DFT results

DFT (r2SCAN) predicts that Os3Ge7 in Im-3m, no. 229 has a hyperbolic bandwidth of 0.00 eV, a CIELAB chroma C*ab of 6, a CIE 1976 lightness (L*) of 66.1, an a* of 2, a CIELAB b* of -6 and a smallest principal value of ħω_p of 2.87 eV. DFT (r2SCAN) gives W3Nb5 in R-3m, no. 166 a hyperbolic bandwidth of 0.00 eV, a CIELAB chroma C*ab of 1, a CIE 1976 lightness (L*) of 79.8, an a* of 0.00, a CIELAB b* of 1 and a smallest principal value of ħω_p of 6.70 eV. DFT (r2SCAN) gives Co5Fe in Cmmm, no. 65 a hyperbolic bandwidth of 0.00 eV, a CIELAB chroma C*ab of 6, a CIE 1976 lightness (L*) of 83, an a* of -2, a CIELAB b* of 6 and a smallest principal value of ħω_p of 6.83 eV. DFT (r2SCAN) predicts that C16 NiZr2 in I4/mcm, no. 140 has a hyperbolic bandwidth of 0.00 eV, a CIELAB chroma C*ab of 8, a CIE 1976 lightness (L*) of 82.7, an a* of -1, a CIELAB b* of 8 and a smallest principal value of ħω_p of 2.72 eV. DFT (r2SCAN) gives Sc6Co2In in Immm a hyperbolic bandwidth of 0.00 eV, a CIELAB chroma C*ab of 3, a CIE 1976 lightness (L*) of 78, an a* of 0.00, a CIELAB b* of 3 and a smallest principal value of ħω_p of 1.48 eV. r2SCAN+rVV10 gives Hf5Sn4 in P63/mcm a hyperbolic bandwidth of 0.00 eV, a CIELAB chroma C*ab of 5, a CIE 1976 lightness (L*) of 76, an a* of 1, a CIELAB b* of 4 and a smallest principal value of ħω_p of 2.54 eV. DFT (r2SCAN) gives PrCu2In in Fm-3m a hyperbolic bandwidth of 0.00 eV, a CIELAB chroma C*ab of 8, a CIE 1976 lightness (L*) of 78, an a* of -3, a CIELAB b* of 7 and a smallest principal value of ħω_p of 4.30 eV. DFT (r2SCAN) gives IrHoSi3 in I4mm, no. 107 a hyperbolic bandwidth of 0.00 eV, a CIELAB chroma C*ab of 2, a CIE 1976 lightness (L*) of 78.1, an a* of 2, a CIELAB b* of 0.0 and a smallest principal value of ħω_p of 4.20 eV.